{"formula": "silicon (Si)", "case": "Au_Si–Fᵢ complex, spin-polarized, total moment 1 μB at charge state +1 and 2 μB at charge state 0", "xc": "HSE06", "remark": "it has rearranged away from the named sites; the spin is unsure; such barriers missed their lab check, and real ones can be far lower", "electron capture barrier from Marcus theory (initial charge state +1) [eV]": 1.03, "Eb (Marcus), hole capture, q = 0 [eV]": 0.21}
{"formula": "CO adsorbed on the (111) face of NiSi terminated by both nickel and silicon and already bearing 5.2 silicon adatoms per square nanometer", "case": "1.16 nm² of surface per periodic cell", "xc": "rev-vdW-DF2", "remark": "this method missed its lab check on clean surfaces", "binding energy to the surface (negative if bound) [eV]": -0.95, "ΔΔE_ads vs. clean surface (positive = weaker binding) [eV]": 0.06}